First-principles data

According to r2SCAN meta-GGA, a regular Si-O bond near the interface of monoclinic HfO2(001) on amorphous SiO2 (0.6 Å into the amorphous SiO2 from interface 1, total charge 0, reaction: Si-O + a free H atom → Si• + H-O) (remark: one path at one site in one model; the bonds that change differ from those named; not checked against measurements) has an initial-state energy relative to the neutral site and a free H atom of -0.07 eV, an E_TS relative to the isolated neutral site and a free H atom of 0.40 eV and a final-state energy relative to the neutral site and a free H atom of -0.05 eV.